Calculated properties

* Ga3AgPt2Pd2La2 (space group I212121): HISS (remark: doubtful: it includes the strain energy of another functional's geometry) energy of mixing ΔE_mix (reference states: La2Pd4AgGa3 and La2Pt4AgGa3, both in space group P-4m2) -4.656 meV atom⁻¹